First-principles data

formula; system; method; remark; result
Ge substituted at the Ta position in non-crystalline Ta₇₅Si₂₅; averaged over sites; PBEsol on r2SCAN geometries; "not checked against measurements; a learned potential made the glass; only 2 sites gave a value; sites were chosen for an easy hop of the host's atom"; "vacancy binding energy, Eb, with a neighbouring Ta vacancy (positive if attractive) -0.14 eV; migration barrier into a neighboring Ta vacancy 0.51 eV; vacancy-hop activation energy relative to Ta self-diffusion (migration barrier difference minus binding energy) 0.26 eV"
Li substituted at the Ta position in non-crystalline TaB₂; averaged over sites; r²SCAN; "not checked against measurements; a learned potential made the glass; sites were chosen for an easy hop of the host's atom"; "vacancy binding energy, Eb, with a neighbouring Ta vacancy (positive if attractive) -0.10 eV; migration barrier into a neighboring Ta vacancy 0.41 eV; vacancy-hop activation energy relative to Ta self-diffusion (migration barrier difference minus binding energy) -1.66 eV"
Y substituted at the Ta position in non-crystalline Ta₄₀W₃₅Si₂₅; averaged over sites; r²SCAN; "not checked against measurements; a learned potential made the glass; only 1 site gave a value; sites were chosen for an easy hop of the host's atom"; "vacancy binding energy, Eb, with a neighbouring Ta vacancy (positive if attractive) 1.12 eV; migration barrier into a neighboring Ta vacancy 0.29 eV; vacancy-hop activation energy relative to Ta self-diffusion (migration barrier difference minus binding energy) -2.24 eV"
Zn substituted at the Ta position in non-crystalline Ta₄N₅; averaged over sites; RPBE on r2SCAN geometries; "not checked against measurements; a learned potential made the glass; only 1 site gave a value; sites were chosen for an easy hop of the host's atom"; vacancy binding energy, Eb, with a neighbouring Ta vacancy (positive if attractive) -0.43 eV
Ga substituted at the Ta position in non-crystalline Ta₅₀N₃₂O₁₈; averaged over sites; PBEsol on r2SCAN geometries; "not checked against measurements; a learned potential made the glass; only 2 sites gave a value; sites were chosen for an easy hop of the host's atom"; "vacancy binding energy, Eb, with a neighbouring Ta vacancy (positive if attractive) -0.03 eV; vacancy-hop activation energy relative to Ta self-diffusion (migration barrier difference minus binding energy) -0.91 eV"
Hf on Ta's site in amorphous Ir45Ta55; mean over sites; RPBE on r2SCAN geometries; "not checked against measurements; a learned potential made the glass; only 1 site gave a value; sites were chosen for an easy hop of the host's atom"; "vacancy binding energy, Eb, with a neighbouring Ta vacancy (positive if attractive) 0.66 eV; migration barrier into a neighboring Ta vacancy 0.10 eV"
Nb substituted at the Ta position in non-crystalline Ta₄₀W₃₅Si₂₅; averaged over sites; r²SCAN; "not checked against measurements; a learned potential made the glass; only 2 sites gave a value; sites were chosen for an easy hop of the host's atom"; "vacancy binding energy, Eb, with a neighbouring Ta vacancy (positive if attractive) 0.06 eV; migration barrier into a neighboring Ta vacancy 0.87 eV; vacancy-hop activation energy relative to Ta self-diffusion (migration barrier difference minus binding energy) -0.13 eV"
Si substituted at the Ta position in non-crystalline Ta₅₀C₂₅N₂₅; averaged over sites; r²SCAN; "not checked against measurements; a learned potential made the glass; only 2 sites gave a value; sites were chosen for an easy hop of the host's atom"; "vacancy binding energy, Eb, with a neighbouring Ta vacancy (positive if attractive) 0.24 eV; vacancy-hop activation energy relative to Ta self-diffusion (migration barrier difference minus binding energy) -1.23 eV"